Computed values

Compound, System, Method, Remark, Result
hydroxylated α-cristobalite SiO2(101) with 4.9 single silanols per nm², "reaction O-VO(OiPr)2* + H → O-VO(OiPr)* + iPrOH (ligand's removal by a hydrogen atom; following O-H* + VO(OiPr)3 → O-VO(OiPr)2* + iPrOH; the grafted V is bonded to one O of the surface), in-plane supercell area 1.63 nm²", transition-state theory on ωB97M-V//r2SCAN+rVV10, not checked against measurements, "log10 of the rate of crossing the barrier in s⁻¹ (from the gas at 1 Torr, per free site, 100 °C) -0.5; log10 of the rate of crossing the barrier in s⁻¹ (from the gas at 1 Torr, per free site, 200 °C) 0.7; log10 of the rate of crossing the barrier in s⁻¹ (from the gas at 1 Torr, per free site, 300 °C) 1.5; log10 of the rate of crossing the barrier in s⁻¹ (from the gas at 1 Torr, per free site, 400 °C) 2.1"
Ge(110):H (1 H per top Ge), "etch step (*Ge)(*GeH)2Ge(OH) + HF(g) → (*GeH)2GeF(OH) + *GeH (HF breaking the Ge-Ge back bond), A_cell = 1.36 nm²", transition-state theory on HSE06-D3(BJ)//r2SCAN+rVV10, r2SCAN+rVV10 missed its lab check on barriers, "log10 of the rate of crossing the barrier in s⁻¹ (from the gas at 1 Torr, per free site, 25 °C) -21.5; log10 of the rate of crossing the barrier in s⁻¹ (from the gas at 1 Torr, per free site, 250 °C) -10.9; log10 of the rate of crossing the barrier in s⁻¹ (from the gas at 1 Torr, per free site, 600 °C) -5.2; log10 of the rate constant of crossing the barrier in s⁻¹ (from the adsorbed state, 25 °C) -20.3; log10 of the rate constant of crossing the barrier in s⁻¹ (from the adsorbed state, 250 °C) -6.2; log10 of the rate constant of crossing the barrier in s⁻¹ (from the adsorbed state, 600 °C) 1.3"